formula & symmetry & functional & V_MLIP (MLIP-relaxed geometry, not DFT-relaxed) [Å^3/atom] & E_f (MLIP energy and geometry, not DFT-relaxed) [eV atom⁻¹] & ΔE_MLIP vs. competing phases (MLIP-relaxed, not DFT-relaxed) [meV/atom] \\
\hline
tetragonal Li2Ca3C4 & I4/mmm & a learned potential, on a structure that the potential relaxed and DFT didn't & 15.73 & -0.045 & 134 \\
rhombohedral YBeH & R-3m & a learned potential, on a structure that the potential relaxed and DFT didn't & 14.12 & -0.326 & 131 \\
tetragonal Ir3PtBe2 & P4/mmm & a learned potential, on a structure that the potential relaxed and DFT didn't & 11.90 & -0.414 & 65 \\
hexagonal MgAl4S7 & P63 & a learned potential, on a structure that the potential relaxed and DFT didn't & 20.56 & -1.180 & 230 \\
cubic Ca2Al4C & F-43m & a learned potential, on a structure that the potential relaxed and DFT didn't & 20.52 & -0.019 & 321 \\
hexagonal LiBeSi & P63/mmc & a learned potential, on a structure that the potential relaxed and DFT didn't & 12.43 & -0.012 & 135 \\
rhombohedral Li2Si4O9 & R3 & a learned potential, on a structure that the potential relaxed and DFT didn't & 13.82 & -3.015 & 51 \\
BaZnF & R-3m & a learned potential, on a structure that the potential relaxed and DFT didn't & 24.37 & -2.073 & 130 \\